formula & space group & method & incompressibility [GPa] & expt. \\
\hline
ScMg5 & Cmmm & r²SCAN & 43 & - \\
CrNi6Sn & P4/mmm & r²SCAN & 191 & - \\
ZrMo$_2$O$_8$ & C2/m & r2SCAN+rVV10 & 31 & bulk modulus 19.1 GPa (δ) \\
Ba$_5$Sb$_3$O & I4/mcm & r2SCAN+rVV10 & 31 & - \\